formula; space group; case; theory; remark; result
AgAlTe2; I-42d; -; derived from HSE06, and from the study of doping limits (r2SCAN, against HSE06's band edges); -; energy difference between the n-type and p-type doping limits 1.37 eV
cubic GaTaFe₂; Fm3̄m, cubic; -; r2SCAN; -; "site magnetic moment (max.) 1.99 μ_B; J_s 0.00 T; magnitude of the spin polarisation P at the Fermi energy 0.00 %; energy by which FM order is favored over the best competing order -14 meV per magnetic atom"
rhombohedral Zr₅Sc₂O₁₃; R3, rhombohedral; -; DD-RSH-CAM with spin-orbit coupling; -; theoretical smallest vertical gap relative to the band gap E_g, both from DD-RSH-CAM 0.11 eV
Mg3Hg12RuS16; Fmm2; (001) surface; r2SCAN+rVV10; -; surface formation energy 0.5 J m⁻²
orthorhombic AgNiLa; Pnma, orthorhombic; -; r2SCAN; -; formation enthalpy -0.2 eV per atom
orthorhombic lanthanum tantalum oxynitride (LaTaON₂); Fmmm, orthorhombic; -; HSE06; -; net magnetic moment μ 0.0 Bohr magnetons per atom
orthorhombic AlNb₅; Cmmm, orthorhombic; -; r2SCAN; -; "modulus of rigidity (G) 51 GPa; Young modulus 139 GPa"
Ni5GeSi; P4/mmm; -; r2SCAN; -; "ρ 8.15 g/cm³; energy above the convex hull of competing phases 46 meV atom⁻¹; atomization energy per atom 4.87 eV per atom; D(E_F) 0.19 per eV per atom"
rhombohedral ThLaN₂; R3̄m, rhombohedral; -; r2SCAN; -; formation enthalpy -1.7 eV per atom
monoclinic BeGeAsP (021) surface; Cc, monoclinic; -; r2SCAN+rVV10; may be polar; surface formation energy 1.3 J m⁻²
rhombohedral HfLa₆O₁₂; R3̄, rhombohedral; -; r2SCAN; -; formation enthalpy -3.5 eV per atom
Ta5Ni8; R-3m; (01-18) surface, no spin; r2SCAN; -; E_vac − E_F 4.2 eV
Sr3Ga2O6; I4/mmm; -; r2SCAN; -; "ρ 5.53 g/cm³; energy above the convex hull of competing phases 16 meV atom⁻¹; atomization energy per atom 5.20 eV per atom"
orthorhombic Ge₄Se₃S; Pmn2₁, orthorhombic; -; r2SCAN+rVV10; -; formation enthalpy -0.2 eV per atom
hexagonal RuTh₅Sb₃ (0001) surface; P6₃/mcm, hexagonal; -; r2SCAN+rVV10; -; E_vac − E_F 3.3 eV
InCrO3; Pnma; -; HSE06; -; theoretical smallest direct band-gap energy E_g,dir 3.32 eV
rhombohedral SnGaO₂; R3̄m, rhombohedral; -; r2SCAN; -; "ρ 6.90 g/cm³; energy above the convex hull of competing phases 131 meV atom⁻¹; atomization energy per atom 4.47 eV per atom; D(E_F) 0.10 per eV per atom"
orthorhombic Sn₇TiO₁₆; Pmmm, orthorhombic; -; r2SCAN+rVV10; -; V/N 12 Å3/atom
TlBrF; P4/mbm; (101) surface; r2SCAN+rVV10; perhaps lowered by a distortion; surface formation energy 0.3 J m⁻²
trigonal Cu₂YP₂ (0001) surface; P3̄m1, trigonal; slab: large; the study of adsorption in HSE06+D4 (starting from r2SCAN's structures); -; adsorption energy of hydrogen from HSE06 with the D4 dispersion correction -0.44 eV
Na3MoCl6; P-31c; -; r2SCAN+U+rVV10; -; "modulus of rigidity (G) 9 GPa; Young modulus 24 GPa"
Cs3LaI6; P42/m; -; an estimate of Ce³⁺'s light (r2SCAN+U ΔSCF and a learned potential's force constants); -; "estimated Stokes shift of the Ce³⁺ emission 0.09 eV; predicted full width at half maximum of each of the two Ce³⁺ emission sub-bands at room temperature 116 meV"
tetragonal AlU₈Sb₈Te₇ (001) surface; I4mm, tetragonal; -; r2SCAN+rVV10; -; surface formation energy 0.5 J m⁻²
orthorhombic Zn₂Pd₅As (041) surface; Pbam, orthorhombic; -; r2SCAN; -; E_vac − E_F 4.8 eV